DFT results

crystal & symmetry & case & theory & remark & quadrupole coupling eQVzz/h of ⁴⁷Ti [MHz] \\
\hline
rutile TiO2 & P42/mnm & Ta on Ti's site, charge 0, spin 1/2, about C2v symmetry, nucleus: Ti with 6 O at 1.86 to 2.03 Å, 2.86 Å from the atom with the most spin, the higher in isotropic coupling's size of 2 such & r²SCAN on HSE06 geometries & not checked against measurements; the defect's images may have set the spin's place & 22.2 \\
HfO2 (hafnia) & Pca21, No. 29 & defect pair of C incorporated on the O sublattice and Ti incorporated on the Hf sublattice (C_O–Ti_Hf), charge +1, spin 1/2, on the O site with 3 Hf at a mean 2.10 Å, about C1 symmetry, nucleus: Ti with 6 O at 1.92 to 2.20 Å and 1 C at 1.94 Å, part of the defect, 1.94 Å from the atom with the most spin & DD-PBE0 on HSE06 geometries & not checked against measurements; this charge is never the stable one; the electron may be partly the host's own & -55.8 \\